Formula  Space group  Case  Functional  Remark  Result
W3O8  P2/c  -  rev-vdW-DF2  -  near-Fermi-level density of states (DOS, window half-width ≈ 0.4 eV) 0.426 states/eV per atom
MgNi$_{2}$O$_{4}$  Cmcm, #63  neutral interstitial fluorine, 42-atom simulation cell  r²SCAN+rVV10  doubtful: the average over energy may be far from the value at the Fermi level itself, and can even change the other way  spin polarisation in the vicinity of the Fermi level 90.91 %